At the HSE12s level, W$_{Nb}$ in NbRu$_3$Si$_2$ (space group P4/mmm) (substituted fraction x = 1/4) shows a density of states within about 0.4 eV of the Fermi level of 0.366 states/eV per atom.
At the DFT-r2SCAN level, C$_{N}$ (site 3 of 8) in Y$_2$Sc$_5$InN$_8$ (space group R3m) (substituted fraction x = 1/24) shows a net spin moment of the cell of 1 μB.
According to PET-MAD-S 1.6 (machine-learned potential), Sc$_2$PdAg (space group P4/mmm) has a bulk modulus of 88 GPa.
At the DFT (LDA) level, a (001) slab of MoSi$_2$ (~8 Å thick) shows a work function of 4.6 eV.
At the r2SCAN+SOC level, Hf substituting for Ta in TaRu3Al2 (space group P4/mmm) (1 in 4) shows a density of states within about 0.4 eV of the Fermi level of 0.426 states/eV per atom.
At the DFT-HSE06 level, HfZr$_2$N (space group R$\bar{3}$m) shows a density of states within about 0.4 eV of the Fermi level of 0.687 states/eV per atom.
According to DFT (LDA), substitutional bromine on the tellurium site (BrTe) in Cu₂HgSnTe₄ (space group I-42m) (1 in 16) (remark: doubtful: it includes the strain energy of another functional's geometry) has a substitution energy of -0.3 eV.
At the r2SCAN+D3(BJ) level, neutral Pd$_{Cu}$ in ScPdCuSn (space group F$\bar{4}$3m) (supercell size: 32 atoms) shows a density of states within about 0.4 eV of the Fermi level of 0.358 states/eV per atom.